First-principles data

[hybrid DFT (HSE06)] Fe₃Ga₂, (10-11) film, about 8 Å thick, with Cu for the outermost Fe: theoretical bandgap = 0.00 eV
[rev-vdW-DF2] Hf₂ZrTaSe₈ in Pm, sheet, 2 layers: theoretical bandgap = 0.00 eV
[HSEsol] BaIrIn₂ in R3m, (112̄0)-oriented surface, 9.3 Å film: theoretical bandgap = 0.00 eV
[hybrid DFT (HSE06)] Zr₃CoSi₂ in Pnma: theoretical bandgap = 0.00 eV
[MS0] MgCuInTe₃ in Cm: theoretical bandgap = 0.71 eV
[hybrid DFT (HSE06)] ordered Mg₀.₈Zn₀.₂Rh in P4/mmm: theoretical bandgap = 0.00 eV
[rVV10] Hf₂PtS₃Se₃ in Cm, sheet, 1 layer: theoretical bandgap = 0.88 eV
[hybrid DFT (HSE06)] Ca₅RhPd₄ in P4/mmm, (110)-oriented surface, 7.4 Å film: theoretical bandgap = 0.00 eV